Calculated properties

## vacancy-ordered double perovskite cesium chlorostannate, -1.5% biaxial strain in the (001) plane
PET-MAD-S 1.6 (machine-learned potential) results
ΔE vs. the undeformed cell: 0.952 meV atom⁻¹
half-trace of the in-plane stress tensor (compression negative): -0.304 GPa

## monoclinic Cr₃Ru₃P₂ (Pm, #6), +2% biaxial strain in the (010) plane, other dimensions held
PET-MAD-S 1.6 (machine-learned potential) results
ΔE vs. the undeformed cell: 18.70 meV atom⁻¹
half-trace of the in-plane stress tensor (compression negative): 11.42 GPa

## trigonal InGaN₂ (P3m1, #156), -0.75% biaxial strain in the (0001) plane
DFT-LDA results
ΔE vs. the undeformed cell: 1.506 meV atom⁻¹
half-trace of the in-plane stress tensor (compression negative): -2.474 GPa

## tetragonal V₅B₂Si (I4/mcm, #140), -1% uniaxial strain along [001]
MACE-MPA-0 (machine-learned potential) results
ΔE vs. the undeformed cell: 1.186 meV atom⁻¹
σ (uniaxial, tension positive): -3.366 GPa